rev-vdW-DF2 predicts that a Te substitutional on Se (next to 3 W) in WCrSe4 (space group No. 187) (1-in-16 replacement) has a lattice parameter a of 3.268 Å, a cell length c of 13.01 Å, a doped-site bond distance d_avg, averaged over the 3 nearest neighbours of 2.714 Å and a change in cell volume per atom of 1.674 %.
PBE+D3 predicts that the (1 0 0) facet of Cd2ZnTe3 (space group No. 119) (6.9 Å thick layer) has an electron affinity χ of 3.6 eV.
DFT (LDA) gives a neutral Te-on-Ga antisite in In2GaTe2Se (space group P3m1) (24-atom cell) an electronic DOS in a window of about ±0.4 eV centered on the Fermi energy of 0.434 states/eV per atom.
DFT (r2SCAN) gives ordered Hf0.5Zr0.5N (space group No. 164) an electronic DOS in a window of about ±0.4 eV centered on the Fermi energy of 0.241 states/eV per atom.